First-principles data

hybrid DFT (HSE06) run on interstitial O near the interface of amorphous HfO2 on amorphous SiO2, 2.2 Å into the amorphous SiO2 from interface 2, bonded to 1 O + 1 Si at charge 0, bonded to 1 Hf + 1 Si at charge -2 (remark: one site in one model; the defect moves or rebonds away from this site; this method missed its lab check) finished: isotropic O-17 hyperfine coupling of the atom with the most spin (charge state -1) = -64.4 MHz
HSE06 ΔSCF on r²SCAN+rVV10 geometries run on Si₀.₅Ge₀.₅(100) with every Si–Ge dimer saturated by OH (on Si) and H (on Ge), adjacent dimers in a row oppositely oriented, surface Si atom (bonded to O, Si and Ge, and to O of the adsorbate; 1.5 Å below the adsorbate-free surface's top heavy atom) beside reacted CO2 (inserted into a surface Ge-Si bond), coverage 0.82 × 10¹⁴ cm⁻² (remark: one random arrangement of the alloy; other products may be lower) finished: core-level Si 2p3/2 binding energy (from the vacuum level of the adsorbate-free surface, calibrated to one measured line) = 105.51 eV, core-level Si 2p3/2 binding-energy shift (relative to the substrate's own line) = 1.77 eV
transition-state theory on rev-vdW-DF2//r²SCAN+rVV10 run on amorphous Si₃N₄ film surface with NH₂ and NH site densities of 4.3 and 4.3 nm⁻², respectively, reaction N-H* + MoCp2H2 → N-MoH2(C5H5)* + CpH (MoCp2H2 = bis(cyclopentadienyl)dihydridomolybdenum) at a full inhibitor layer of acetylacetone (enol) (bound by Hacac + NH2* → C5H7O2* + NH3; 3.4 per nm²), supercell area 1.16 nm², p_gas = 10 Pa (remark: not checked against measurements; a structure isn't fully relaxed; from a constrained structure, not a true saddle; its edge-sharing tetrahedra may be unusually reactive; one patch of a glass that a learned potential made; the final products' energy is unknown; the slab has a lower form; with estimated vibrations) finished: log10 of the net rate per site in s⁻¹, ignoring competing reactions (150 °C) = -87.1, log10 of the net rate per site in s⁻¹, ignoring competing reactions (250 °C) = -70.7, log10 of the net rate per site in s⁻¹, ignoring competing reactions (350 °C) = -59.6
DFT (r2SCAN) run on Cu vacancy on Al-terminated θ-CuAl2(001), lowest-energy termination, no surface reconstruction (remark: this method missed its lab check on pure metals' adatoms; its lowest form is Al vacancy plus Al on Cu's site) finished: migration barrier = 0.74 eV, activation energy of diffusion, formation plus migration (stoichiometric crystal at 300 °C) = 1.60 eV, saddle-point energy relative to the unreconstructed defect = 0.67 eV
r²SCAN ΔSCF on r²SCAN+rVV10 geometries run on hydroxylated hexagonal La₂O₃(0001) with a surface OH concentration of 10.0 × 10¹⁴ cm⁻², N atom (in C9H17N2Zr; bonded to 2 C and Zr; accepting an H bond from O; one of 2 alike) of the adsorbed product of the step O-H* + ZrCp(NMe2)3 → O-Zr(C5H5)(NMe2)2* + HNMe2, coverage 0.83 × 10¹⁴ cm⁻² (remark: its lab check passed, but had no case like this; one of several forms of this termination; the surface is metastable, as it has a lower form; the product may have lower forms; a little less sure, as it converged slowly) finished: core-level N 1s binding energy (from the vacuum level of the adsorbate-free surface, calibrated to one measured line) = 401.08 eV
RPBE on rescaled r²SCAN geometries run on MoSi₂ (space group I4/mmm), free-standing (110) nanofilm (thickness 1.13 nm), slab of 5 atomic layers, ordered N adlayer (5.6 atoms/nm²) on the top surface, 300 K, transport along [11̄0] (remark: not checked against measurements) finished: ballistic conductance per width = 3.67 G₀/nm, ballistic conductance per cross-sectional area = 0.249 ×10¹⁵ S/m², ratio to the bulk's ballistic conductance per area = 2.15, ratio to the bulk's conductivity (at the same constant relaxation time) = 1.03, ratio to the clean film's ballistic conductance (along the same crystal direction) = 0.647
HSE06 + Boltzmann transport with a constant mean free path run on Sr₂Cu₆P₅ (space group I4/mmm), crystal structure from r2SCAN (remark: not checked against measurements) finished: transverse orbital magnetoresistance Δρ/ρ (averaged over three axes, with field times mean free path at 100 T nm) = 2.9 %, transverse orbital magnetoresistance Δρ/ρ (averaged over three axes, with field times mean free path at 1000 T nm) = 73 %, longitudinal orbital magnetoresistance Δρ/ρ (averaged over three axes, with field times mean free path at 100 T nm) = 0.67 %, longitudinal orbital magnetoresistance Δρ/ρ (averaged over three axes, with field times mean free path at 1000 T nm) = 13 %
optB88-vdW//rev-vdW-DF2 run on dissociation of CH₂C* into CHC* and H* on N-terminated ε-TaN(101̄1) (remark: the same calculation in rev-vdW-DF2 missed its lab check) finished: activation barrier from the adsorbed reactant = 0.67 eV